Simulation summary

| compound | system | method | remark | result |
|---|---|---|---|---|
| Ge-doped monoclinic Hf₀.₅Zr₀.₅O₂ (P21/c) with 6.25% of cation sites substituted | Hf₁₅Zr₁₅Ge₂O₆₄ SQS supercell, one configuration, matched to the polar phase's (111) plane at +2% biaxial strain, own lowest-energy orientation | DFT (LDA) | not checked against measurements | tr(ε^S)/3 (static, relative) 19.7; clamped static out-of-plane κ for a long axis about 55° and a 2-fold axis about 55° to the film normal, the normal lying in the obtuse angle 20.1; mean optical dielectric constant 5.28; lowest principal static dielectric constant at constant strain 16.5; intermediate principal static dielectric constant at constant strain 20.8; ε_max^S (static, largest principal value) 21.8 |
| the reaction IrH(PF3)4(g) + 9/2 N2O(g) → Ir(s) + 4 POF3(g) + 9/2 N2(g) + 1/2 H2O(g) | - | ωB97M-V with measured sublimation enthalpies | this method missed its lab check | reaction enthalpy at 298 K -14.59 eV |
| diamond cubic Si | substitutional nitrogen dopant, charge state +1 | DFT-PBEsol | - | shortest N–Si distance around N (×4) 2.02 Å; N–Si stretching force constant for the 4 nearest Si neighbors 2.0 eV/Å² |
| Pt in place of one Ti atom 1.0 Å below the Si-terminated C54-TiSi2(111) surface | axes a < b < c | BEEF-vdW on rescaled rev-vdW-DF2 geometries | the same calculation in rev-vdW-DF2 missed its lab check on pure metals; the clean surface is partly reconstructed | formation energy of substitutional Pt on the Ti site (referenced to the elemental solids) 0.28 eV; segregation energy relative to the equivalent site 4.7 Å below the surface (negative if this site is favored) -1.18 eV |